SiCl2CH3* decomposition to SiClCH3* + Cl* on the Si termination of C49-TiSi2(021) in the a < c < b cell setting / harmonic transition-state theory on rev-vdW-DF2 (remark: this method missed its lab check on barriers; the saddle is mainly another motion than the bond's breaking) / log10 of the forward rate constant in s⁻¹ (200 °C) 7.1 / log10 of the forward rate constant in s⁻¹ (300 °C) 8.0 / log10 of the forward rate constant in s⁻¹ (400 °C) 8.6 / log10 of the backward rate constant in s⁻¹ (300 °C, per site at unit coverages) 3.7
amorphous SiO<sub>2</sub> surface with an OH density of 4.1 nm⁻², reaction O-H* + O-GaEt2* → (O)2GaEt* + C2H6 (later ligand exchange; following O-H* + GaEt3 → O-GaEt2* + C2H6; the grafted Ga is bonded to one O and one OH of the surface), 1.45 nm² cell / transition-state theory on rev-vdW-DF2//r²SCAN+rVV10 (remark: r2SCAN+rVV10 missed its lab check on barriers; one patch of a glass that a learned potential made) / log10 of the rate constant of crossing the barrier in s⁻¹ (100 °C) 0.1 / log10 of the rate constant of crossing the barrier in s⁻¹ (200 °C) 2.7 / log10 of the rate constant of crossing the barrier in s⁻¹ (300 °C) 4.4 / log10 of the rate constant of crossing the barrier in s⁻¹ (400 °C) 5.6
SrTiO<sub>3</sub> (perovskite, 4 f.u. cell, 1 Zr in place of Ti), (001) film clamped to the lattice of LaNiO3, space group P4, pseudocubic axes a ≤ b, single domain at 0 K and fixed strain / DFT (PBEsol) (remark: the same calculation in r2SCAN+rVV10 missed its lab check; for one orientation of the dopants; the cell is polar, so this may be a frozen ferroelectric's response; omits the quantum motion that keeps real SrTiO3 non-polar) / mean static permittivity 54.1 / static permittivity normal to the film 44.4 / static permittivity along a 58.9 / static permittivity along b 58.9 / static permittivity along c 44.4
a-InGaZnO (In:Ga:Zn = 2:1:2), O atom (bonded to 2 Ga and 2 Zn; 2.98 Å from the defect) at an O vacancy holding one H (charge -1; as H on metal; the missing O was bonded to 3 In and 1 Ga; nearest metals Ga at 1.6 Å, In at 2.2 Å, In at 2.4 Å, In at 2.5 Å and Ga at 3.4 Å) / LAK on r²SCAN geometries (remark: such values missed their lab check; a learned potential made the glass; the structure isn't a minimum in HSE06; it may ionize in a larger cell; metals trap two of the electrons, and in HSE06 such forms are almost never as stable as charge +1) / quadrupole coupling C_Q of ¹⁷O 2.29 MHz
monoclinic HfO2 [P21/c], interstitial H next to interstitial H, net spin 1 μB at charge +1 and 0 μB at charge 0, in a metastable form at charge +1 / DD-r²SCAN (remark: one charge is never the lowest (negative U); from an extrapolated curve; such values missed their lab check) / relaxation energy (charge +1, from the geometry of charge 0) 2.19 eV
CHC(ads) on Ru(10-11), 0.93 nm² cell / rev-vdW-DF2 / mean formation energy per adsorbate (7.6 per nm², against CH4(g) and H2(g)) 1.93 eV / mean formation energy per adsorbate (8.6 per nm², against CH4(g) and H2(g)) 2.28 eV / mean formation energy per adsorbate (9.7 per nm², against CH4(g) and H2(g)) 2.55 eV
substitutional In impurity at a lattice site 3.0 Å beneath the (100) surface of Mo / BEEF-vdW on rescaled rev-vdW-DF2 geometries (remark: the same calculation in rev-vdW-DF2 missed its lab check on pure metals) / substitution energy (In taken from gaseous InH3 minus 3/2 H2, Mo returned to solid Mo) -1.00 eV / segregation energy (from the like site 4.6 Å deep, negative if this site is favored) -0.43 eV
single Na adatom on free-standing monolayer h-BN with one B monovacancy under 4% biaxial tensile strain, at the transition state for passing through / r²SCAN+rVV10 / distance from the sheet's mid-plane 0.00 Å / Bader charge of Na 0.82 e / Hirshfeld moment of Na 0.07 μB / net spin moment 2 μB / shortest Na-N distance 1.96 Å / shortest Na-B distance 2.66 Å
unsupported ultrathin film of rutile-phase TiO<sub>2</sub> (P42/mnm) consisting of 6 cation planes parallel to (100), at +2% biaxial strain, bare / HSE06 on r²SCAN+rVV10 geometries (remark: this method missed its lab check; the k-mesh can miss a band edge) / ionisation energy (from the bulk band edge, mean of both faces) 8.36 eV
the gas-phase dissociative ionization e⁻ + NiOCl → NiO⁺ + Cl + 2 e⁻ / ωB97M-V//ωB97X-D3(BJ) (remark: not checked against measurements) / thermochemical threshold energy at 0 K 12.67 eV
aqueous-phase reaction between H<sub>2</sub>O and Si(OH)<sub>3</sub>(OAl(OH)<sub>2</sub>(H<sub>2</sub>O)) producing Si(OH)<sub>4</sub> and Al(OH)<sub>3</sub>(H<sub>2</sub>O), undissociated molecules at 1 mol/L in pure water, no explicit solvent / r²SCAN-D4/SMD//B3LYP-D4 (remark: checked against only a few measurements) / Gibbs energy of reaction at 25 °C 17.6 kJ/mol
antipolar orthorhombic (Pbca) ZrO2 with Ce on 12.5% of the cation sites, stress-free, one quasi-random Zr28Ce4O64 cell / r2SCAN meta-GGA (remark: not checked against measurements) / theoretical band gap (counting any defect levels) 2.37 eV
gas-phase dissociation InMe2(Me-amd) → InMe(Me-amd) + CH3, Me-amd: N,N'-dimethylacetamidinato / PBE0-D3(BJ)//ωB97X-D3(BJ) (remark: not checked against measurements) / bond dissociation energy at 0 K 2.69 eV
amorphous InGaZnO4 of low density (5.24 g/cm³), O atom (bonded to 1 In and 2 Ga; 2.97 Å from the defect) at an O vacancy holding two H (charge 0; as two H on metals; the missing O was bonded to 2 Ga and 1 Zn; nearest metals Ga at 1.9 Å, Zn at 2.1 Å, Ga at 2.2 Å, In at 3.4 Å and Ga at 3.7 Å) / LAK on r²SCAN geometries (remark: such values missed their lab check; a learned potential made the glass) / quadrupole coupling C_Q of ¹⁷O 2.84 MHz
fluorinated m-ZrO<sub>2</sub>(-111) with 18.0 F/nm², reaction ZrCl* + F* + HCl(g) → ZrCl2* + HF(g) at a top Zr atom (originally bonded to already come out onto the surface, 6.4 Å from its site, and has 6 F), in a rebuilt form of the surface, 1.33 nm² cell / r²SCAN+rVV10 (remark: not checked against measurements; the surface has many rebuilt forms, and lower ones may exist; the surface is metastable, as it has a lower form) / reaction energy of the ligand's uptake 0.25 eV
step SiH<sub>4</sub>* + F* → SiH<sub>3</sub>* + HF* on the Si-terminated (112) facet of the tetragonal phase of WSi<sub>2</sub> / r²SCAN+rVV10//rev-vdW-DF2 (remark: not checked against measurements) / reaction energy (each species adsorbed separately) 0.95 eV
gas-phase dissociation Zr(NMe2)(OH) → Zr(OH) + NMe2 / ωB97M-V//ωB97X-D3(BJ) (remark: not checked against measurements; a ground state's spin is unsure; spin-contaminated) / bond dissociation energy at 0 K 3.67 eV
a-Si<sub>3</sub>N<sub>4</sub> with an areal density of 4.3 per nm² for NH<sub>2</sub> and 4.3 per nm² for NH, HfCl4 adsorbed, 1.16 nm² cell / optB88-vdW//r²SCAN+rVV10 (remark: not checked against measurements; one patch of a glass that a learned potential made; the slab has a lower form) / molecular adsorption energy (negative if bound) -2.03 eV
near-interface Sn_In plus H in an a-Al<sub>2</sub>O<sub>3</sub>/a-In<sub>3</sub>GaZn<sub>2</sub>O<sub>8</sub> stack, 2.4 Å into the amorphous In3GaZn2O8 from interface 1 / HISS (remark: one site in one model; not checked against measurements) / binding energy (positive if bound) relative to a free H atom (Fermi level at the VBM of amorphous In3GaZn2O8) 5.81 eV / binding energy (positive if bound) relative to a free H atom (Fermi level at mid-gap of amorphous In3GaZn2O8) 4.22 eV / binding energy (positive if bound) relative to a free H atom (Fermi level at the CBM of amorphous In3GaZn2O8) 2.62 eV
trigonal ditantalum nitride [P-31m, No. 162], cobalt diffusing by the vacancy mechanism, on Ta's site, paired with a vacancy of Ta / PBEsol on r²SCAN geometries (remark: not checked against measurements; a lower path may be missing; activation energies built on it missed their lab check) / migration barrier (within the (001) plane) 3.18 eV / upper bound on the migration barrier (in all three dimensions) 3.25 eV / top of the highest hop in which the guest moves (above the lowest guest-vacancy pair) 1.96 eV
P21/c Hf<sub>0.5</sub>Zr<sub>0.5</sub>O<sub>2</sub> with 6.25% of the cations replaced by Ce, clamped to the polar phase's (111) plane at 0% biaxial strain, in its own lowest orientation, one quasi-random Hf15Zr15Ce2O64 cell / r²SCAN+rVV10 (remark: not checked against measurements; the monoclinic phase is strongly distorted) / mean static permittivity (at fixed strain) 34.5 / static permittivity normal to the film (at fixed strain, with its long axis at about 55° to the film's normal, its twofold axis at about 55° to the film's normal and the normal within its acute angle) 27.4 / mean optical permittivity 4.85 / lowest principal static permittivity (at fixed strain) 17.7 / middle principal static permittivity (at fixed strain) 26.1 / highest principal static permittivity (at fixed strain) 59.8
trigonal Ni<sub>2</sub>Al<sub>3</sub> [P-3m1, No. 164], nickel antisite on the aluminum site, site of multiplicity 1 and symmetry -3m. / r2SCAN meta-GGA / relaxation volume (135-site supercell) -2.7 Å³ / Bader charge of the antisite Ni atom -0.23 e
the reactant complex of the gas-phase ligand exchange SiH2I2 + Al(C2H5)3 → SiHI2CH2CH3 + AlH(C2H5)2, singlet / ωB97M-V//ωB97X-D3(BJ) (remark: not checked against measurements) / enthalpy at 298 K relative to the separated reactants -30.0 kJ/mol
gas-phase reaction [GaBr3]2 → 2 GaBr3 / a collision-limit estimate on r²SCAN-D4//PBE0-D3(BJ) (remark: not checked against measurements) / log10 of an upper bound on the high-pressure rate constant in s⁻¹ (200 °C) 9.3 / log10 of an upper bound on the high-pressure rate constant in s⁻¹ (300 °C) 11.0 / log10 of an upper bound on the high-pressure rate constant in s⁻¹ (400 °C) 12.2